Simulation summary

According to HSE06, ZnSe (P3m1) has a theoretical minimum vertical band gap of 2.452 eV. Experimentally, ZnSe (zincblende, F-43m) has a band gap of 2.67 eV.
According to revTPSS, VWGe2Si2 (P4mm) has an atomic volume of 13.7 A^3/atom.
At the PBEsol level, the Gd-In compound Gd5In (P4/mmm) shows a transverse wave speed c_T in a polycrystalline solid of 1.624 km/s and a θ_D from the mean sound velocity of 174.4 K.
According to LDA, YAu2 (I4/mmm) has an atomic volume of 19.6 A^3/atom.
At the rev-vdW-DF2 level, AlPSiS (P3m1) shows an atomic volume of 21.3 A^3/atom.
According to HISS, CsInBr2 (C2/c) has a theoretical minimum vertical band gap of 3.155 eV.
According to r²SCAN, scandium yttrium nitride (ScYN2) (P-3m1) has a direction-averaged hole mass m_h (harmonic mean) of 0.409 m_e, a Voigt–Reuss–Hill shear modulus of 139.8 GPa, a VRH-averaged elastic modulus E of 335.8 GPa, an elastic constant C11 of 371.6 GPa and an elastic constant C12 of 98.29 GPa.
According to r²SCAN+D3(BJ), Hf3S2SeTe3 (R3) (biaxial ε_∥ = -2%, (0001) plane) has an electronic density of states near the Fermi level (within about 0.2 eV) of 0.169 states/eV per atom, an E(ε) − E(0) of 8.069 meV per atom and an avg. in-plane stress (+ = tension) of -2.344 GPa.
At the HISS level, Ba2O2Te (C2/m) shows an atomic volume of 25.9 A^3/atom.
According to PBEsol+U, LiLu2O3H (Immm) (on the lattice of LiLa2O3H) has a theoretical band gap E_g of 1.48 eV.
According to PBEsol, cesium gold iodide (Cs3Au2I) (Immm) (under uniaxial strain of -1% in the [001] direction) has an atomic volume of 48.8 A^3/atom.
According to r²SCAN, IrPt2Cu (Pmmm) has a lowest zone-centre optic mode frequency (negative when imaginary) of 96.55 1/cm.